Simulation summary

* AsLa2Se (space group C2/c): hybrid DFT (HSE06) calculated band gap 0.0 eV